Computed values

* PtBa2Si in R3m, #160, (11-20) surface, thickness t = 6.5 Å: PBEsol vacuum work function 2.65 eV
* Ag2InGaSe2Te2 in C2, (100) surface, 15.6 Å film: r2SCAN EA 5.15 eV
* CuMoTiHf in P4mm, #99: PBEsol density of states within about 0.2 eV of the Fermi energy 0.891 states/eV per atom, average v_F 3.541 10⁵ m/s, shear modulus (VRH average) 52.10 GPa, E_Hill 140.3 GPa, C11 237.6 GPa, C12 131.7 GPa
* IrSr5Ba4 in I4/mmm, #139: r2SCAN a 13.33 Å, c-axis lattice parameter 6.111 Å